| Compound | Space group | Theory | Electronic density of states near the Fermi level (within about 0.2 eV) [states/eV per atom] |
|---|---|---|---|
| RuRhCoAl3 | Amm2 | r²SCAN | 0.233 |